First-principles data

[PET-OMat-S (machine-learned potential)] BaSrCa2Li (P4/mmm): bulk modulus B0 = 13 GPa